First-principles data

Calculations on lead aluminum niobium oxide (Pb$_2$AlNbO$_6$) (Fm$\bar{3}$m) (at the lattice parameters of Ba$_2$AlNbO$_6$) with DSH yield a computed lowest direct bandgap of 4.875 eV.

With SevenNet-0 (machine-learned potential), we obtain for Y4IrSe3 (Cmmm) an arithmetic mean of the Voigt and Reuss shear moduli of 30.32 GPa, a Hill-averaged Young's modulus of 79.54 GPa, a Poisson's ratio from the Hill-averaged bulk and shear moduli of 0.312, a longitudinal sound velocity v$_l$ (polycrystalline) of 4.110 km s⁻¹, an aggregate shear-wave velocity V$_S$ of 2.150 km s⁻¹ and a Θ$_D$ (elastic) of 245.4 K.